GGA-PBEsol run on tetragonal Os2PuSi2(100) [I4/mmm], 8.2 Å thick layer finished: calculated band-gap energy = 0.00 eV
PET-MAD-S 1.6 (machine-learned potential) run on TiRu2Al [P4/mmm], neutral Ru vacancy, 32-atom cell, from the pure elements finished: energy of formation = 2.34 eV
DFT-LDA run on triclinic RhSSn [P-1], Se incorporated on the S sublattice, substitution level 1/12 (remark: doubtful: it includes the strain energy of another functional's geometry) finished: substitutional energy = 0.42 eV
GGA-PBEsol run on BiBrSe, neutral Bi antisite on the Br site in a sheet, 36-atom simulation cell (remark: doubtful: differences from other cells or methods may come from unequal k-meshes, smearings or other settings) finished: largest on-site spin moment = 0.828 μB
HSE run on monoclinic BaS3Se3Ta2 [Cm] finished: avg. NN distance (S) = 2.404 Å, avg. NN distance (Se) = 2.395 Å
r²SCAN run on triclinic AsBaP2 [P-1] finished: bulk modulus K = 43 GPa
HSE run on hexagonal CmCl3(0001) [P6_3/m], 8.2 Å thick layer finished: electron affinity χ = 2.29 eV
GGA-PBEsol run on MoCuAl4 [P4/mmm], Cr substituting for Mo, 1 in 4 (remark: doubtful) finished: total spin moment per cell = 1.454 μB